* zirconium tantalum indium carbide Zr3TaIn2C2 [P3m1]: PBEsol density of states within about 0.2 eV of the Fermi level 0.347 states/eV per atom, shear modulus (Hill average) 87.90 GPa, Young's modulus (Hill average) 217.5 GPa, elastic constant C11 249.3 GPa, elastic constant C12 61.04 GPa, elastic constant C13 95.49 GPa
* intermetallic TaV5Rh2 [P-4m2], +2% biaxial strain in the (001) plane, other dimensions held: BEEF-vdW (remark: doubtful: the average over energy may be far from the value at the Fermi level itself, and can even change the other way) density of states within about 0.2 eV of the Fermi level 0.903 states/eV per atom